Crystal; Symmetry; Theory; Remark; Highest zone-center phonon frequency [cm-1]
Mg2Y; Fd-3m; DFT-r2SCAN; without LO-TO splitting; 340